Calculated properties

An ultrathin sheet of PtSnTe4 (+3.6% biaxial strain in its plane) was studied in HSE03, where its electron affinity equals 4.98 eV.
Within PBE, an ultrathin sheet of GaBi3Se3Te3 (remark: doubtful) is found to have an electron affinity of 4.93 eV.
An ultrathin sheet of ordered SnS1.5Se0.5 was studied in r2SCAN (remark: doubtful), where its electron affinity equals 5.31 eV.
A sheet of Hf2TiSnS8 was studied in PBE, where its electron affinity equals 5.65 eV.
Within PBEsol, a sheet of Sb2Se2Te (-1.6% biaxial strain in its plane) (remark: doubtful) is found to have an electron affinity of 4.44 eV.
An ultrathin sheet of WTe2 (tungsten ditelluride) (+0.8% uniaxial strain in its plane, at right angles to a shortest lattice vector) was studied in r2SCAN, where its electron affinity equals 3.52 eV.
An ultrathin sheet of PbO (lead(II) oxide) (+6% uniaxial strain in its plane, at right angles to a shortest lattice vector, other dimensions held) was studied in LDA, where its electron affinity equals 2.65 eV.
An ultrathin sheet of GeTe (germanium telluride) was studied in PBEsol, where its electron affinity equals 3.46 eV.